First-principles data

DFT-PBE run on BaCl [Fm-3m] finished: volumetric mass density = 4.42 g/cc, cohesive energy (E_coh) = 3.46 eV per atom, density of states at the Fermi energy = 0.69 per eV per atom
DFT-r2SCAN run on Mn3Co6Ge2Si [Immm] finished: volumetric mass density = 8.48 g/cc, decomposition energy (negative if stable) = 2 meV per atom, cohesive energy (E_coh) = 4.55 eV per atom, density of states at the Fermi energy = 0.29 per eV per atom
DFT-r2SCAN run on CeHgF6 [Pmn2_1, no. 31] finished: volumetric mass density = 7.22 g/cc, decomposition energy (negative if stable) = -11 meV per atom, cohesive energy (E_coh) = 4.32 eV per atom
DFT-r2SCAN run on YIr4B4 [P4_2/n, no. 86] finished: volumetric mass density = 13.07 g/cc, cohesive energy (E_coh) = 7.00 eV per atom, density of states at the Fermi energy = 0.24 per eV per atom
r²SCAN+D4 run on Li3AgTe4F20 [I-4, no. 82] finished: volumetric mass density = 4.33 g/cc, decomposition energy (negative if stable) = 10 meV per atom
DFT-r2SCAN run on FeNiPt [Imm2, no. 44] finished: volumetric mass density = 13.39 g/cc, decomposition energy (negative if stable) = 46 meV per atom, cohesive energy (E_coh) = 5.23 eV per atom, density of states at the Fermi energy = 0.53 per eV per atom
DFT-r2SCAN run on BaTi2OTe2 [P4/mmm, no. 123] finished: volumetric mass density = 5.93 g/cc, decomposition energy (negative if stable) = 158 meV per atom, cohesive energy (E_coh) = 4.89 eV per atom, density of states at the Fermi energy = 0.33 per eV per atom
DFT-PBE run on LaCd2 [P6/mmm, no. 191] finished: volumetric mass density = 7.41 g/cc, decomposition energy (negative if stable) = -48 meV per atom, cohesive energy (E_coh) = 2.29 eV per atom, density of states at the Fermi energy = 0.81 per eV per atom
DFT-PBE run on ScNi [Pm-3m] finished: volumetric mass density = 5.41 g/cc, decomposition energy (negative if stable) = -60 meV per atom, cohesive energy (E_coh) = 4.95 eV per atom, density of states at the Fermi energy = 0.70 per eV per atom
DFT-r2SCAN run on YMnGa [Imma, no. 74] finished: volumetric mass density = 6.04 g/cc, decomposition energy (negative if stable) = 57 meV per atom, cohesive energy (E_coh) = 3.85 eV per atom, density of states at the Fermi energy = 0.65 per eV per atom
DFT-r2SCAN run on CaRu3Si2 [P6/mmm, no. 191] finished: volumetric mass density = 6.81 g/cc, decomposition energy (negative if stable) = 172 meV per atom, cohesive energy (E_coh) = 5.53 eV per atom, density of states at the Fermi energy = 0.70 per eV per atom
DFT-r2SCAN run on CoMnSe2 [Cm, no. 8] finished: volumetric mass density = 5.45 g/cc, decomposition energy (negative if stable) = 64 meV per atom, cohesive energy (E_coh) = 3.81 eV per atom, density of states at the Fermi energy = 0.20 per eV per atom
DFT-r2SCAN run on Nb3S4 [P63/m] finished: volumetric mass density = 4.95 g/cc, decomposition energy (negative if stable) = -65 meV per atom, cohesive energy (E_coh) = 5.75 eV per atom, density of states at the Fermi energy = 0.48 per eV per atom
DFT-r2SCAN run on zinkosite (ZnSO4) finished: volumetric mass density = 3.91 g/cc, decomposition energy (negative if stable) = -50 meV per atom, cohesive energy (E_coh) = 4.20 eV per atom [measured: density 3.8 g/cm³ (orthorhombic, 298 K), cohesive energy 2389 kJ/mol (atomisation enthalpy at 298 K)]
DFT-r2SCAN run on Mn3Rh [Pmma, no. 51] finished: volumetric mass density = 7.91 g/cc, cohesive energy (E_coh) = 4.08 eV per atom, density of states at the Fermi energy = 0.325 per eV per atom
r²SCAN+U run on Tl2Fe2Cr2O11 [R3m, no. 160] finished: volumetric mass density = 5.57 g/cc, decomposition energy (negative if stable) = 149 meV per atom
DFT-PBE run on NiSbS [P213] finished: volumetric mass density = 6.67 g/cc, decomposition energy (negative if stable) = -20 meV per atom, cohesive energy (E_coh) = 3.82 eV per atom, density of states at the Fermi energy = 0.45 per eV per atom [measured: density 6.65 g/cm³ (ullmannite, specific gravity of mineral)]
DFT-r2SCAN run on LiSiON [Pna21] finished: volumetric mass density = 2.73 g/cc, decomposition energy (negative if stable) = 91 meV per atom, cohesive energy (E_coh) = 5.42 eV per atom
DFT-r2SCAN run on LaOsPH [P4/nmm, no. 129] finished: volumetric mass density = 9.04 g/cc, cohesive energy (E_coh) = 5.37 eV per atom, density of states at the Fermi energy = 0.43 per eV per atom
r²SCAN+rVV10 run on NaAg2TaTe4 [I-42m, no. 121] finished: volumetric mass density = 6.38 g/cc, decomposition energy (negative if stable) = 30 meV per atom, cohesive energy (E_coh) = 3.62 eV per atom
r²SCAN+rVV10 run on RbTaSe3 [Cmc2_1, no. 36] finished: volumetric mass density = 5.89 g/cc, cohesive energy (E_coh) = 4.59 eV per atom, density of states at the Fermi energy = 0.069 per eV per atom
DFT-r2SCAN run on Mn3AlO6 [Pna2_1, no. 33] finished: volumetric mass density = 4.63 g/cc, cohesive energy (E_coh) = 5.37 eV per atom, density of states at the Fermi energy = 0.058 per eV per atom
DFT-PBE run on Ba2NI [R-3m] finished: volumetric mass density = 5.35 g/cc, decomposition energy (negative if stable) = -73 meV per atom, cohesive energy (E_coh) = 3.63 eV per atom
DFT-r2SCAN run on KBiO2 [R-3m, no. 166] finished: volumetric mass density = 6.68 g/cc, decomposition energy (negative if stable) = 127 meV per atom, cohesive energy (E_coh) = 3.57 eV per atom